According to r²SCAN, S solute at the (11-21)[1-100] STGB in hcp Ru (substitutional solute on the Ru site, 1.19 atoms nm⁻²) has a shortest S-Ru contact of 2.38 Å, a QTAIM (Bader) atomic charge of the S solute of -0.58 e and an increase in normal expansion over the pure, solute-free grain boundary of -0.01 Å.
According to r2SCAN+rVV10 + transition-state theory with a kT/h prefactor, a-Al2O3/a-In3GaZn2O8 interface with a nearby oxygen vacancy (5.1 Å into the amorphous Al2O3 from interface 2, total charge 0, reaction: the O vacancy + H2 → 2 H on its cations) (remark: one path at one site in one model; not checked against measurements) has a lg(k_f/s⁻¹), ZPE-corrected, at 125 °C of 1.9, a lg(k_f/s⁻¹), ZPE-corrected, at 400 °C of 6.6, a log10(k_rev/s⁻¹) with zero-point energy correction at 125 °C of -5.6 and a log10(k_rev/s⁻¹) with zero-point energy correction at 400 °C of 2.2.
According to r2SCAN+rVV10, a surface O atom (bonded to 2 Hf, and to Si of the adsorbate; 0.1 Å above the adsorbate-free surface's top heavy atom) beside reacted SiH4 (split into SiH3 (on O) and H (on Hf)) on bare, unpassivated (-111) surface of the monoclinic polymorph of HfO2 (coverage = 0.76/nm2) (remark: other products may be lower) has a smallest bonded O–Hf distance of 2.09 Å, a max. O-Hf bond distance of 2.22 Å and a d(O–Si_ads) of 1.66 Å.
At the scalar-relativistic MP2 level, an isolated pair of neutral Ti and Pt atoms (lowest electronic state found, head-on collision, by centre-of-mass energy) (remark: not checked against measurements; lacks spin-orbit coupling, which matters here) shows a distance of closest approach at 30 eV of 1.285 Å and a distance of closest approach at 100 eV of 1.064 Å.
At the PBEsol level, a (111)-oriented SrTiO3/SrZrO3 perovskite superlattice (alternating 1 and 3 cation layers, zero stress, space group P21/c, pseudocubic axes with a ≤ b ≤ c) (remark: not checked against measurements) shows a lattice constant a of 4.033 Å, a b of 4.046 Å, a c of 4.046 Å, a volume per formula unit of 66.03 Å^3, an avg. ∠M–X–M (X = anion linking MX₆ octahedra) of 158.1 degrees and a maximum angular distortion of the unit cell from 90° of 0.2 degrees.
According to transition-state theory with Eckart tunneling on PW6B95-D3(BJ)//ωB97X-D3(BJ), the gas-phase ligand exchange TiF4 + Al(CH3)3 → Ti(CH3)F3 + Al(CH3)2F (remark: not checked against measurements; overstated, as the saddle lies below the reactants) has a log10 of the high-pressure-limit rate constant (cm³ molecule⁻¹ s⁻¹) at 100 °C of -9.5, a log10 of the high-pressure-limit rate constant (cm³ molecule⁻¹ s⁻¹) at 200 °C of -9.6, a log10 of the high-pressure-limit rate constant (cm³ molecule⁻¹ s⁻¹) at 300 °C of -10.1 and a log10 of the high-pressure-limit rate constant (cm³ molecule⁻¹ s⁻¹) at 400 °C of -10.5.
According to scalar-relativistic Hartree-Fock, the isolated neutral La–La diatomic system (lowest-energy state found, zero impact parameter, as a function of c.m. collision energy) (remark: not checked against measurements) has a distance of closest approach at 1000 eV of 0.753 Å and a distance of closest approach at 3000 eV of 0.539 Å.
At the PBE0-D3(BJ) on r2SCAN+rVV10 geometries level, the reaction Si-O + H2 → Si-H + H-O of one molecule with one Si-O bond in amorphous SiO2 (at one 1.64 Å bond picked for a low product, with the attacked Si bonded to 4 O, and the leaving O to 2 Si at an angle of 157° to the bond) (remark: a learned potential made the glass) shows a computed HOMO–LUMO gap at Γ of the initial molecule-free cell of 8.25 eV, a computed zone-center band gap of the supercell with the intact molecule next to the reaction site of 8.27 eV, a computed electronic gap of the cell at k = 0 in the transition state (TS) of 7.67 eV and a computed Γ–Γ gap of the periodic cell in the product configuration of 8.11 eV.
According to B2GP-PLYP-D3(BJ)//ωB97X-D3(BJ), the gas-phase dissociative electron attachment e⁻ + FeBr2 → FeBr⁻ + Br (remark: not checked against measurements) has a 0 K thermochemical limit for the reaction of 2.47 eV.
According to HSE06 ΔSCF on r2SCAN+rVV10 geometries, an F atom (bonded to Ta; F-Ta 1.83 Å) of intact adsorbed TaF5 on bare Si(100) p(2×2) surface with tilted dimers (coverage = 0.85/nm2) (remark: its lab check passed, but had no case like this; partly dissociated, with a bond stretched by over 18%; less sure, as electrons probably drifted into a level that the hole pulls down) has a F 1s binding energy (referenced to the vacuum level of the adsorbate-free surface, calibrated to one measured line) of 691.51 eV.
According to r²SCAN, a substrate-free layer, 0.77 nm thick, parallel to the (100) plane of Ir (space group Fm-3m, No. 225) (thickness: 4 atomic layers, adsorbate: N (ordered, top side only), coverage: 6.7 atoms/nm²) has a relaxed interlayer spacing d_1,2 (layers numbered from the top) of 2.013 Å, a relaxed interlayer spacing d_2,3 (layers numbered from the top) of 1.893 Å and a relaxed interlayer spacing d_3,4 (layers numbered from the top) of 1.834 Å.
According to rev-vdW-DF2, the reaction CH3C(CH2)OH* → CH3C(CH)OH* + H* on Ru/Si-terminated CsCl-type RuSi(110) has a C-H bond length in the transition state (breaking bond) of 1.68 Å, a TS imaginary mode frequency with a frozen slab (absolute value) of 662 cm^-1, a net adsorbate charge at the transition state from Bader analysis of -0.37 e and a zero-point vibrational energy correction to the forward reaction barrier of -0.16 eV.
At the r2SCAN+rVV10 level, a regular Si-O bond near the interface of monoclinic HfO2(001) on amorphous SiO2 (0.6 Å into the amorphous SiO2 from interface 1, total charge 0, reaction: Si-O + H2O → Si-OH + H-O) (remark: one path at one site in one model; the bonds that change differ from those named; not checked against measurements) shows an activation energy of the forward reaction of 1.40 eV, a reverse reaction barrier of 1.38 eV and a reaction energy of 0.03 eV.
According to transition-state theory on ωB97M-V//r2SCAN+rVV10, octylphosphonic acid adsorbed on amorphous Si3N4 with 4.3 NH2 and 4.3 NH per nm² (2.33 nm² cell, gas at 10 Pa) (remark: not checked against measurements; one patch of a glass that a learned potential made; the slab has a lower form) has a log10 θ_eq of the intact molecule at 250 °C, neglecting reactions of -0.5.
According to LC-ωPBE-D3(BJ)/SMD//B3LYP-D4, the wet-etch step in which HF in water breaks the Si-O bond of the SiO2 cluster model Si(OSiH3)2Cl-OSiH3 (associative attack at 1 molar etchant, with 3 more water molecules included explicitly) (remark: this method missed its lab check) has a free energy of activation ΔG_act (25 °C, max. rise from reactants or any prior minimum) of 56.6 kJ/mol and a log10 of the reaction rate per bond in 1/s from the Eyring equation at 25 °C with 1 M etchant of 2.9.
At the rev-vdW-DF2 level, a parallel bilayer of WSe2 midway between AbA BcB and AbA CaC stacking (sites lettered from the bottom, anions in capitals) (remark: not checked against measurements; sensitive to the choice of valence shells) shows a ΔE relative to AbA BcB stacking of 16.40 meV per unit cell and a vertical separation between the closest atomic planes of neighboring layers of 3.301 Å.
At the LAK + defect scattering theory level, Pd on the Al site in Pd2Al3 (space group P-3m1, No. 164) (Al (1a) site) (remark: not checked against measurements) shows an average residual resistivity per at.% over crystal directions, dilute limit of 13.1 μΩ cm per at.%.
At the RPBE ΔSCF on r2SCAN+rVV10 geometries level, a C atom (bonded to 3 H and Hf) of intact adsorbed HfCp2Me2 on Mo(110), with half a layer of O in threefold hollows (2×1) (coverage 0.89 per nm²) (remark: its lab check passed, but had no case like this; at best metastable, as a reacted form is lower; the hole is probably overscreened in this small cell) shows a binding energy of the C 1s photoemission line (zero at the Fermi level, calibrated using one measured line) of 283.71 eV.
At the r2SCAN+rVV10//rev-vdW-DF2 level, the elementary step MoOCl4* → MoCl4* + O* on Si-terminated MoSi2(112) (tetragonal phase) at an initial O* coverage of 12.1 nm⁻² (slab cell with a surface area of 1.24 nm²) (remark: the same calculation in rev-vdW-DF2 missed its lab check on clean surfaces' barriers; the layer has a lower arrangement that the search missed; the barrier may be too high, as the path starts above the reactants' lowest state; the surface itself rearranges; may include a further rebuilding of the surface) shows an apparent activation barrier, referenced to the gas-phase reactant of 0.16 eV.
According to r2SCAN+rVV10, orthorhombic Pca2_1 HfO2 with Al and Sc on 6.25% and 6.25% of the cation sites and compensating V_O on 3.12% of the O sites (zero stress, single Hf28Al2Sc2O62 SQS cell, homogeneous polarization switching with polar and spacer layers interchanged) has a mean anion–cation relative displacement of 0.456 Å and an average effective charge carried by an anion during switching of -1.95 e.
At the vdW-DF2 level, NF3 on unpassivated NiAl(110) (molecular adsorption, coverage 1.08 nm⁻²) (remark: the same calculation in r2SCAN+rVV10 missed its lab check; at best metastable, as a reacted form is lower in r2SCAN+rVV10) shows a ΔE_ads (negative means binding) of -0.14 eV.
At the r²SCAN level, an O atom (bonded to 1 In, 2 Ga and 1 Zn; 2.84 Å from the defect) at an O vacancy holding one H (charge -1; as H on metal; the missing O was bonded to 1 Ga and 2 Zn; nearest metals Zn at 2.0 Å, Zn at 2.0 Å, Ga at 2.1 Å, In at 2.6 Å and Ga at 3.3 Å) in amorphous oxide with a metal composition of In:Ga:Zn = 5:1:3 (remark: not checked against measurements; a learned potential made the glass; metals trap two of the electrons, and in HSE06 such forms are almost never as stable as charge +1; without the cell's charged background, about 0.2 eV higher per unit of positive charge; with the core hole its sign may differ) shows an O 1s binding energy shift without final-state effects, relative to the O average in the defect-free film of 0.98 eV and an initial-state O 1s core-level shift (CLS) from the same atom's binding energy in the pristine structure of -0.10 eV.
At the r²SCAN level, an O atom (of a hydroxyl; neighbours Zn at 2.05 Å (which has 4 O), In at 2.37 Å (5 O), In at 2.41 Å (6 O); H at 0.970 Å; 0.97 Å from the defect) at interstitial H (charge -1; as a hydroxyl; nearest metals Zn at 2.4 Å, Zn at 2.5 Å, In at 2.6 Å, In at 2.6 Å and In at 3.1 Å) in amorphous oxide with a metal composition of In:Ga:Zn = 5:1:6 (remark: not checked against measurements; a learned potential made the glass; it may ionize in a larger cell; metals trap two of the electrons, and in HSE06 such forms are almost never as stable as charge +1; includes a lasting rearrangement of the glass; without the cell's charged background, about 0.2 eV higher per unit of positive charge; with the core hole its sign may differ) shows an O 1s binding energy shift without final-state effects, relative to the O average in the defect-free film of 0.48 eV and an initial-state O 1s core-level shift (CLS) from the same atom's binding energy in the pristine structure of 0.63 eV.
At the harmonic transition-state theory on rev-vdW-DF2 level, the reaction CH3CHCHC* → CH2CHCHC* + H* on Al/Sc-terminated Al3Sc(111) (remark: this method missed its lab check on barriers) shows a log10 of the rate constant of the forward reaction in s⁻¹ at 200 °C of 5.1, a log10 of the rate constant of the forward reaction in s⁻¹ at 300 °C of 6.3, a log10 of the rate constant of the forward reaction in s⁻¹ at 400 °C of 7.2 and a log10(k_rev/s⁻¹) at 300 °C, per site at unit coverages of 5.1.